Calculated properties

| compound | space group | case | method | remark | result |
|---|---|---|---|---|---|
| MoBrCl3 | C2/m | - | r2SCAN+D4 | - | mean atomic volume 25 Å^3/atom |
| Mn5Ga | Cmmm | - | r2SCAN+DMFT at 600 K with a fixed double counting | - | spectral weight on magnetic ions normalised to the total at the poorer edge of the DMFT energy gap, assigned 0 if there is no gap or a broad band sets it 0.00 %; average long-lived magnetic moment of the Mn atoms from DMFT 3.15 μ_B |
| MgZn2S3 | Cmc21 | - | r2SCAN+rVV10 | - | formation energy per atom -1.2 eV/atom |
| NaSr4B3N6 | Im-3m | - | HSE06 | - | calculated Eg^dir 4.00 eV |
| Sc4SiN3 | P63/mmc | - | HSE06 | - | formation energy per atom -1.7 eV/atom |
| tetragonal Sr8Fe8O23 | - | - | HSE06 | - | formation energy per atom -2.1 eV/atom |
| Ti8O13 | R-3 | - | evGW0 | - | calculated energy band gap 0.6 eV |
| α'-Sr2SiO4 | - | - | diffusion Monte Carlo on cohesion (with LDA's fixed nodes) | - | DMC cohesive energy 6.03 eV/atom |
| Ti2Nb2C3 | R-3m | - | r2SCAN | - | K0 242 GPa |
| V5Si3N | P63/mcm | temperature: 300 | Boltzmann equation in r2SCAN | without scattering by electrons; metallic, and in good metals electrons carry most of the heat; the lattice part leaves out scattering by electrons, so may be too high | average κL at room temperature (BTE, r2SCAN) 17.59 W m-1 K-1; minimum over directions of the lattice thermal conductivity κl at room temperature from r2SCAN Boltzmann transport 15.78 W m-1 K-1; κph anisotropy ratio (max/min, 300 K, r2SCAN-BTE) 1.34 |
| Ti3ON | R3c | - | r2SCAN | - | mass density 5.19 g/cc; formation energy with respect to competing phases 51 meV atom⁻¹; atomization energy per atom 6.28 eV/atom; Fermi-level density of states 0.58 per eV per atom |
| AgCuZnGeTe4 | I-4 | - | r2SCAN+rVV10 | - | mass density 5.99 g/cc; formation energy with respect to competing phases 24 meV atom⁻¹; atomization energy per atom 3.04 eV/atom |
| LaP3O9·3H2O | P-6 | (20-21) surface | r2SCAN+rVV10 | - | surface energy γ 0.6 J m-2 |
| ZrTi2Al5(116) | I4/mmm | - | r2SCAN | - | workfunction 4.2 eV |
| NaC2H3N4·2H2O | P-1 | - | r2SCAN+rVV10 | - | shear modulus 11 GPa; Young's modulus E 28 GPa |
| Cs3Co2F9 | C2/c | - | HSE06 | - | mean atomic volume 20 Å^3/atom |
| Li2MgBr4 | Cmmm | - | r2SCAN+rVV10 | - | K0 25 GPa |
| LiPbCl3 | R3c | - | r2SCAN | - | shear modulus 10 GPa; Young's modulus E 26 GPa |
| HoFeAl5(113) | P4/mmm | - | r2SCAN | - | surface energy γ 1.6 J m-2 |
| NaSnSbTe3 | P3m1 | - | r2SCAN+rVV10 | - | net magnetic moment μ 0.0 Bohr magnetons per atom |
| NiP2O6 | C2/c | - | r2SCAN+U | - | mass density 3.46 g/cc; formation energy with respect to competing phases -40 meV atom⁻¹ |
| Ba(OH)Br | Pnma | - | r2SCAN | - | mass density 4.43 g/cc; formation energy with respect to competing phases -47 meV atom⁻¹; atomization energy per atom 4.35 eV/atom |
| Zn3MnFe8O16 | P-4m2 | - | r2SCAN+U | - | calculated energy band gap 1.7 eV |
| InAsS3(401) | Cm | - | r2SCAN+rVV10 | may be polar | surface energy γ 0.4 J m-2 |